Simulation summary

Compound & Symmetry & Case & Theory & Result \\
\hline
BaO$_3$ & Aea2, no. 41 & - & DFT-PBEsol & lowest zone-center optical phonon frequency (negative if imaginary) 50.45 cm-1; average high-frequency dielectric constant 3.263; directionally averaged lattice thermal conductivity κ$_L$ at 300 K 2.270 W m⁻¹ K⁻¹; average lattice thermal conductivity of the isotopically pure crystal at 300 K 2.272 W m⁻¹ K⁻¹; mean long-wavelength refractive index 1.806 \\
rocksalt ZrC & Fm-3m, no. 225 & +2% strain along the [111] axis, no transverse cell relaxation & HSEsol & lowest zone-center optical phonon frequency (negative if imaginary) 396.3 cm-1 \\
Lu$_2$MoO$_6$ & I-42m, no. 121 & - & DFT-HSE06 & lowest zone-center optical phonon frequency (negative if imaginary) 75.26 cm-1 \\
OsGaIn & I4mm, no. 107 & - & DFT-PBEsol & lowest zone-center optical phonon frequency (negative if imaginary) 122.9 cm-1 \\
ordered Cd$_{0.25}$Zn$_{0.75}$Se$_{0.5}$Te$_{0.5}$ & Pm, no. 6 & -1.2% isotropic strain within the (010) plane & Stillinger-Weber (force field) & lowest zone-center optical phonon frequency (negative if imaginary) 70.30 cm-1 \\
InAl$_2$NAs$_2$ & Cm, no. 8 & - & DFT-PBEsol & lowest zone-center optical phonon frequency (negative if imaginary) 61.00 cm-1 \\
ordered Ba$_{0.5}$Sr$_{0.5}$Zn$_2$InGa & Amm2, no. 38 & - & PET-OMat-S (machine-learned potential) & lowest zone-center optical phonon frequency (negative if imaginary) 31.23 cm-1 \\
FrPtF6 & R-3m & +2% biaxial strain in the (0001) plane, other dimensions held & DFT-HSE06 & lowest zone-center optical phonon frequency (negative if imaginary) 33.09 cm-1 \\
HfTiMnNi & P4mm & - & DFT-r2SCAN & lowest zone-center optical phonon frequency (negative if imaginary) 114.2 cm-1 \\
GaAlB2P4 & Pm & - & PET-OMat-S (machine-learned potential) & lowest zone-center optical phonon frequency (negative if imaginary) 83.37 cm-1 \\
LuScCu$_2$O$_2$S$_2$ & P4mm, no. 99 & - & DFT-PBEsol & lowest zone-center optical phonon frequency (negative if imaginary) 44.82 cm-1 \\
ordered ZrS$_{0.5}$Se$_{0.5}$Te & P3m1, no. 156 & uniaxial [11-20] strain of +0.8% & r²SCAN+D3(BJ) & lowest zone-center optical phonon frequency (negative if imaginary) 20.50 cm-1 \\
KIrTe$_2$ & P6$_3$/mmc, no. 194 & - & vdW-DF3-opt2 & lowest zone-center optical phonon frequency (negative if imaginary) 23.74 cm-1 \\
CdTlAs$_3$O$_6$ & R3, no. 146 & - & SevenNet-0 (machine-learned potential) & lowest zone-center optical phonon frequency (negative if imaginary) 32.27 cm-1 \\
BaPt$_4$Cd & F-43m, no. 216 & +2% biaxial (001) strain at constant perpendicular cell length & DFT-HSE06 & lowest zone-center optical phonon frequency (negative if imaginary) 52.03 cm-1 \\
TaAg$_2$In & P4mm, no. 99 & - & DFT-HSE06 & lowest zone-center optical phonon frequency (negative if imaginary) 71.82 cm-1 \\
Ba2HfS2Se2 & I4/mmm & -1.2% biaxial strain in the (001) plane & DFT-r2SCAN & lowest zone-center optical phonon frequency (negative if imaginary) 61.69 cm-1 \\
TaPd$_2$Ni & P4/mmm, no. 123 & - & HSE12s & lowest zone-center optical phonon frequency (negative if imaginary) 103.6 cm-1 \\
Ir2PtNi & I-4m2 & - & DFT-HSE06 & lowest zone-center optical phonon frequency (negative if imaginary) 139.0 cm-1 \\
Zr$_2$PdAl$_3$ & R-3m, no. 166 & uniaxial [1-100] strain of +1.5% & PET-OMat-S (machine-learned potential) & lowest zone-center optical phonon frequency (negative if imaginary) 113.0 cm-1 \\
K2CoF2Br2 & C2/m & +2% biaxial strain in the (001) plane, other dimensions held & DFT-PBEsol & lowest zone-center optical phonon frequency (negative if imaginary) 61.01 cm-1 \\
PbBrI & R-3m, no. 166 & +1% isotropic strain within the (0001) plane & HSE06+D3 & lowest zone-center optical phonon frequency (negative if imaginary) 12.37 cm-1 \\
ordered K$_3$AgI$_{0.5}$Br$_{1.5}$ & C2, no. 5 & - & PET-MAD-S 1.6 (machine-learned potential) & lowest zone-center optical phonon frequency (negative if imaginary) 31.98 cm-1 \\
Cu$_3$Zn$_2$Al & Cmmm, no. 65 & - & DFT-r2SCAN & lowest zone-center optical phonon frequency (negative if imaginary) 28.70 cm-1 \\